First-principles data

With r2SCAN meta-GGA, we obtain for a Nd2NiIn(010) slab (space group Cmcm) an E_ad (intact N2, r2SCAN) of -2.18 eV.
Calculations on the (191) surface of Ta2Os5Ga2 (space group Cmcm) with r2SCAN meta-GGA yield an E_ad (intact N2, r2SCAN) of -0.79 eV.
Calculations on a LaCuZn4(10-10) slab (space group P-6m2) with r2SCAN meta-GGA yield an E_ad (intact N2, r2SCAN) of -0.73 eV.
Calculations on an ordered LaGe0.5Si1.5(112) slab (space group Imm2) with r2SCAN meta-GGA yield an E_ad (intact N2, r2SCAN) of -0.27 eV.
With r2SCAN meta-GGA, we obtain for a BaCe2O4(130) slab (space group Cmcm) an E_ad (intact N2, r2SCAN) of -0.59 eV.
With r2SCAN meta-GGA, we obtain for a Nd11Ni4In9(110) slab (space group Cmmm) an E_ad (intact N2, r2SCAN) of -3.07 eV.
Calculations on a Mo3Al2C(110) slab (space group P4132) with r2SCAN meta-GGA yield an E_ad (intact N2, r2SCAN) of -1.02 eV.
With r2SCAN meta-GGA, we obtain for a Li8Al(110) slab (space group I4/mmm) an E_ad (intact N2, r2SCAN) of -1.35 eV.
Calculations on the (001) surface of Pr2Os3 (space group Immm) with r2SCAN meta-GGA yield an E_ad (intact N2, r2SCAN) of -0.42 eV.
With r2SCAN meta-GGA, we obtain for the (11-21) surface of Mn3N (space group P6322) an E_ad (intact N2, r2SCAN) of -0.73 eV.
Calculations on a HfCoP(210) slab (space group Pnma) with r2SCAN meta-GGA yield an E_ad (intact N2, r2SCAN) of -0.95 eV.